Computed values

a free-standing (111) film of 6 cation layers cut from polar orthorhombic (Pca21) ZrO2, polar axis c, with 1 × (OH⁻ added on the positive face and H⁺ added on the negative face), doped with 2 Y for Zr and 1 O vacancy per 46 Å² cell, dopants in the outermost cation layer at the polarization's positive face by r2SCAN+rVV10 (remark: not checked against measurements; includes a lasting rearrangement of the host) -> dissolution energy of bixbyite Y2O3 with displaced host cations forming monoclinic ZrO2 -0.794 eV per Y